{"compound": "full-Heusler Fe2NbGa", "space_group": "Fm-3m", "method": "DFT (r2SCAN)", "Weiss temperature [K]": -863}
{"compound": "trigonal Zn3ZrSc2", "space_group": "P-3m1", "method": "DFT (r2SCAN)", "remark": "The state that began with all its spins parallel has lost its moments, and lies 11 meV per spin above this order in r2SCAN, which is far less than parallel spins do in the model. So its spins don't follow the model, and none of these values can be relied on", "Weiss temperature [K]": -107}
{"compound": "monoclinic RuNi2Ca4C5", "space_group": "C2/m", "method": "DFT (r2SCAN)", "Weiss temperature [K]": 17}
{"compound": "V5Co", "space_group": "Cmmm", "method": "DFT (r2SCAN)", "Weiss temperature [K]": 74, "spin wave (SW) bandwidth W_SW [meV]": 384}